Simulation summary

| Crystal | Case | Functional | Remark | Result |
|---|---|---|---|---|
| In-Ga-Zn oxide (amorphous, 3:1:1 metal atomic ratio) | Ga atom (bonded to 5 O; 3.70 Å from the defect) at an O vacancy holding one H (charge +1; as H on metal; the missing O was bonded to 1 In and 3 Zn; nearest metals Zn at 2.0 Å, Zn at 2.1 Å, Zn at 2.4 Å, In at 2.5 Å and In at 3.0 Å) | HSE06 on r2SCAN geometries | such values missed their lab check; a learned potential made the glass | ⁷¹Ga quadrupole coupling constant (C_Q) 15.5 MHz |
| a-Ga2O3 | Ga atom (bonded to 4 O; 3.64 Å from the defect) at an O vacancy holding one H (charge +1; as H on metal; the missing O was bonded to 4 Ga; nearest metals Ga at 1.8 Å, Ga at 2.1 Å, Ga at 2.2 Å, Ga at 2.3 Å and Ga at 3.4 Å) | r²SCAN | such values missed their lab check; a learned potential made the glass | ⁷¹Ga quadrupole coupling constant (C_Q) -17.3 MHz; quadrupole asymmetry parameter η 0.26 |
| In-Ga-Zn oxide (amorphous, 1:2:1 metal atomic ratio) | Ga atom (bonded to 4 O; 3.19 Å from the defect) at interstitial H (charge -1; as H on metal; nearest metals In at 1.8 Å, Ga at 2.2 Å, Ga at 2.7 Å, Zn at 3.1 Å and In at 3.1 Å) | r²SCAN | such values missed their lab check; a learned potential made the glass; usually not the lowest form at this charge | ⁷¹Ga quadrupole coupling constant (C_Q) -18.0 MHz; quadrupole asymmetry parameter η 0.37 |
| amorphous InGaZnO4 with a low mass density of 5.53 g cm⁻³ | Ga atom (neighbours O at 1.82, 1.84 and 1.87 Å; H at 1.62 Å; nearest metal Ga at 3.06 Å; 1.62 Å from the defect) at an O vacancy holding two H (charge +2; as one H on metal and a hydroxyl; the missing O was bonded to 3 In and 1 Ga; nearest metals Ga at 1.9 Å, In at 2.3 Å, In at 2.4 Å, In at 2.6 Å and In at 3.5 Å) | r²SCAN | such values missed their lab check; a learned potential made the glass; includes a lasting rearrangement of the glass | ⁷¹Ga quadrupole coupling constant (C_Q) 7.5 MHz; quadrupole asymmetry parameter η 0.52 |
| In-Ga-Zn oxide (amorphous, 4:1:1 metal atomic ratio) | Ga atom (bonded to 4 O; to 5 O without the defect; 3.01 Å from the defect) at interstitial H (charge -1; as H on metal; nearest metals In at 1.8 Å, In at 2.1 Å, Zn at 2.2 Å, Zn at 2.8 Å and Ga at 3.0 Å) | LAK on r2SCAN geometries | such values missed their lab check; a learned potential made the glass; the structure isn't a minimum in HSE06; usually not the lowest form at this charge | ⁷¹Ga quadrupole coupling constant (C_Q) 24.4 MHz |
| In-Ga-Zn oxide (amorphous, 1:3:2 metal atomic ratio) | Ga atom (bonded to 4 O; 3.57 Å from the defect) at interstitial H (charge -1; as H on metal; nearest metals Zn at 1.7 Å, Zn at 1.7 Å, Ga at 2.8 Å, Ga at 3.0 Å and Ga at 3.4 Å) | HSE06 on r2SCAN geometries | such values missed their lab check; a learned potential made the glass; usually not the lowest form at this charge; the sign means little, as η is near 1 | ⁷¹Ga quadrupole coupling constant (C_Q) 13.2 MHz |
| amorphous In-Ga oxide (In:Ga = 3:1) | Ga atom (bonded to 4 O at 1.81 to 1.88 Å), defect-free, quenched sample 2 | r2SCAN with semicore states | such values missed their lab check; a learned potential made the glass | ⁷¹Ga quadrupole coupling constant (C_Q) 20.1 MHz |
| amorphous In-Ga mixed oxide with a molar In-to-Ga ratio of 1:5 | Ga atom (bonded to 4 O; 3.16 Å from the defect) at an O vacancy (charge +2; the missing O was bonded to 3 Ga; nearest metals Ga at 1.7 Å, Ga at 2.1 Å, Ga at 2.2 Å, Ga at 2.4 Å and Ga at 3.2 Å) | r²SCAN | such values missed their lab check; a learned potential made the glass; the sign means little, as η is near 1 | ⁷¹Ga quadrupole coupling constant (C_Q) 34.7 MHz; quadrupole asymmetry parameter η 0.93 |
| In-Ga-Zn oxide (amorphous, 2:1:1 metal atomic ratio) | Ga atom (bonded to 4 O; 3.55 Å from the defect) at an O vacancy holding one H (charge +1; as H on metal; the missing O was bonded to 2 Ga and 1 Zn; nearest metals Ga at 1.8 Å, Zn at 1.9 Å, Ga at 2.6 Å, Ga at 2.7 Å and Ga at 3.7 Å) | HSE06 on r2SCAN geometries | such values missed their lab check; a learned potential made the glass | ⁷¹Ga quadrupole coupling constant (C_Q) 19.2 MHz |
| In-Ga-Zn oxide (amorphous, 2:3:1 metal atomic ratio) | Ga atom (neighbours O at 1.80, 1.85, 1.89 and 1.89 Å; nearest metal Ga at 2.91 Å; 2.92 Å from the defect) at interstitial H (charge +1; as a hydroxyl; nearest metals Ga at 2.6 Å, Zn at 2.6 Å, Ga at 2.6 Å, Ga at 2.9 Å and Ga at 3.3 Å) | LAK on r2SCAN geometries | such values missed their lab check; a learned potential made the glass; the sign means little, as η is near 1 | ⁷¹Ga quadrupole coupling constant (C_Q) -13.8 MHz; quadrupole asymmetry parameter η 0.99 |
| In-Ga-Zn oxide (amorphous, 2:1:3 metal atomic ratio) | Ga atom (bonded to 4 O; 2.83 Å from the defect) at interstitial H (charge -1; as H on metal; nearest metals In at 1.7 Å, Ga at 2.6 Å, Zn at 2.7 Å, Ga at 2.8 Å and Zn at 3.1 Å) | r²SCAN | such values missed their lab check; a learned potential made the glass; usually not the lowest form at this charge; includes a lasting rearrangement of the glass | ⁷¹Ga quadrupole coupling constant (C_Q) 16.5 MHz; quadrupole asymmetry parameter η 0.66 |
| In-Ga-Zn oxide (amorphous, 1:3:6 metal atomic ratio) | Ga atom (bonded to 4 O at 1.78 to 1.92 Å), quenched structure 2, no defects | r2SCAN with semicore states | such values missed their lab check; a learned potential made the glass | ⁷¹Ga quadrupole coupling constant (C_Q) -23.2 MHz |
| In-Ga-Zn oxide (amorphous, 1:4:1 metal atomic ratio) | Ga atom (bonded to 5 O; 3.18 Å from the defect) at an O vacancy holding two H (charge +2; as one H on metal and a hydroxyl; the missing O was bonded to 3 Ga; nearest metals Ga at 1.8 Å, Ga at 2.4 Å, Ga at 2.8 Å, Ga at 2.9 Å and Ga at 3.1 Å) | HSE06 on r2SCAN geometries | such values missed their lab check; a learned potential made the glass; the sign means little, as η is near 1 | ⁷¹Ga quadrupole coupling constant (C_Q) -6.3 MHz |
| In-Ga-Zn oxide (amorphous, 2:2:1 metal atomic ratio) | Ga atom (bonded to 5 O at 1.93 to 1.96 Å), quenched structure 8, no defects | r²SCAN | such values missed their lab check; a learned potential made the glass | ⁷¹Ga quadrupole coupling constant (C_Q) 20.7 MHz; quadrupole asymmetry parameter η 0.12 |
| amorphous Ga-Zn mixed oxide with a molar Ga-to-Zn ratio of 2:1 | Ga atom (bonded to 4 O; 2.99 Å from the defect) at an O vacancy holding two H (charge 0; as two H on metals; the missing O was bonded to 3 Ga; nearest metals Ga at 1.6 Å, Ga at 2.2 Å, Ga at 3.1 Å, Zn at 3.2 Å and Ga at 3.3 Å) | HSE06 on r2SCAN geometries | such values missed their lab check; a learned potential made the glass | ⁷¹Ga quadrupole coupling constant (C_Q) 22.8 MHz |
| In-Ga-Zn oxide (amorphous, 3:2:1 metal atomic ratio) | Ga atom (bonded to 5 O at 1.85 to 2.24 Å), quenched structure 2, no defects | r²SCAN | such values missed their lab check; a learned potential made the glass | ⁷¹Ga quadrupole coupling constant (C_Q) -13.4 MHz; quadrupole asymmetry parameter η 0.40 |